Calculated properties

Pb7S3Se4 in C2/m, neutral S vacancy (site 2 of 2), 28-atom cell, from the pure elements | LDA | defect formation enthalpy ΔHf: 2.34 eV
ordered Hf₁.₅Zr₀.₅Rh in P4/mmm, neutral antisite Zr on the Hf sublattice (13-fold site), 24-atom supercell, referenced to the pure elements | HSE06 (remark: doubtful: it includes the strain energy of another functional's geometry) | defect formation enthalpy ΔHf: 0.02 eV
ordered W₀.₈₇₅Mo₀.₁₂₅ in R3̄m, neutral Mo-site vacancy, molybdenum-rich, 32 atoms/cell | HSE06 (remark: doubtful: it includes the strain energy of another functional's geometry) | defect formation enthalpy ΔHf: 4.08 eV
MoTa₃ in I4/mmm, neutral Ta-site vacancy (site 2 of 3), molybdenum-rich, 32 atoms/cell | PET-OMat-S (machine-learned potential) | defect formation enthalpy ΔHf: 3.34 eV
GaZn₂Ir₄Ti in P4/mmm, neutral Ga-site vacancy, 32-atom supercell, referenced to the pure elements | r2SCAN+SOC (remark: doubtful: it includes the strain energy of another functional's geometry) | defect formation enthalpy ΔHf: 3.46 eV
LuSi₂NbO₈ in I4̄, neutral Lu-site vacancy, 60-atom supercell, referenced to the pure elements | MACE-MPA-0+D3(BJ) (machine-learned potential) | defect formation enthalpy ΔHf: 14.24 eV
NiAuCu2Zn4 in R-3m, neutral Au vacancy, 32-atom cell, from the pure elements | SevenNet-0 (machine-learned potential) | defect formation enthalpy ΔHf: 0.69 eV
PtIrGe in F4̄3m, neutral Pt interstitial, 24-atom supercell, referenced to the pure elements | LDA | defect formation enthalpy ΔHf: 2.13 eV
AlLuMgO₄ in R3m, neutral O-site vacancy (next to 1 Al), 28-atom supercell, referenced to the pure elements | HSE06 (remark: doubtful: it includes the strain energy of another functional's geometry) | defect formation enthalpy ΔHf: 6.73 eV
ordered Cd₀.₅Zn₀.₅Te in P3m1, neutral Zn interstitial, 36-atom supercell, referenced to the pure elements | vdW-DF3-opt2 (remark: doubtful: it includes the strain energy of another functional's geometry) | defect formation enthalpy ΔHf: 1.38 eV
ordered GaTe₀.₅Se₀.₅ in P1̄, neutral antisite Se on the Ga sublattice (site 4 of 4), 32-atom supercell, referenced to the pure elements | HSE06+D3(BJ) (remark: doubtful: it includes the strain energy of another functional's geometry) | defect formation enthalpy ΔHf: 1.95 eV
Co2PtCu5 in Cmmm, neutral C interstitial, 32-atom cell, from the pure elements | PBEsol | defect formation enthalpy ΔHf: 0.88 eV
NbHf₅TiC₇ in Cm, neutral C-site vacancy (site 5 of 7), 42-atom supercell, referenced to the pure elements | r²SCAN | defect formation enthalpy ΔHf: 1.49 eV
Zn₂HgCdS₄ in I4̄, neutral Cd-site vacancy, 32-atom supercell, referenced to the pure elements | PET-OMat-S+D3(BJ) (machine-learned potential) | defect formation enthalpy ΔHf: 3.70 eV
Mg4ZrNb3N8 in R-3m, neutral N vacancy (next to 3 Mg and 3 Nb), 32-atom cell, from the pure elements | PBEsol | defect formation enthalpy ΔHf: 2.88 eV
Al4AsSb3 in I-42m, neutral Al vacancy (site 2 of 2), 32-atom cell, from the pure elements | HSE06 (remark: doubtful: it includes the strain energy of another functional's geometry) | defect formation enthalpy ΔHf: 3.57 eV
PdNaKS₂ in Cmc2₁, neutral Na-site vacancy, 50-atom supercell, referenced to the pure elements | r²SCAN | defect formation enthalpy ΔHf: 2.57 eV
ZnCu₂Zr in Fm3̄m, neutral Zr-site vacancy, 32-atom supercell, referenced to the pure elements | HSE06 (remark: doubtful: it includes the strain energy of another functional's geometry) | defect formation enthalpy ΔHf: 1.93 eV
Ag6Cu in I4/mmm, neutral Ag vacancy (site 2 of 3), 35-atom cell, Cu-rich | LDA (remark: doubtful: it includes the strain energy of another functional's geometry) | defect formation enthalpy ΔHf: 1.55 eV
Bi₄ZnMgSr₂ in C2, neutral antisite Zn on the Mg sublattice, 32-atom supercell, referenced to the pure elements | HSE06 (remark: doubtful: it includes the strain energy of another functional's geometry) | defect formation enthalpy ΔHf: 0.77 eV
Ni₂PdPtSi₂ in P4mm, neutral antisite Pd on the Si sublattice (next to 4 Ni, 4 Pd and 1 Pt), 24-atom supercell, referenced to the pure elements | LAK (remark: doubtful: it includes the strain energy of another functional's geometry) | defect formation enthalpy ΔHf: 3.10 eV
In₂Ag₃AuNi₆ in P3m1, neutral antisite Au on the In sublattice (13-fold site), 36-atom supercell, referenced to the pure elements | BEEF-vdW (remark: doubtful: it includes the strain energy of another functional's geometry) | defect formation enthalpy ΔHf: 0.23 eV
Ga₇InSe₄S₄ in Pm, neutral Se-site vacancy (site 2 of 4), 32-atom supercell, referenced to the pure elements | HSE06+D3(BJ) (remark: doubtful: it includes the strain energy of another functional's geometry) | defect formation enthalpy ΔHf: 3.41 eV
CaLiSb in Pnma, neutral Ca interstitial, 24-atom supercell, referenced to the pure elements | PBEsol (remark: doubtful) | defect formation enthalpy ΔHf: 2.80 eV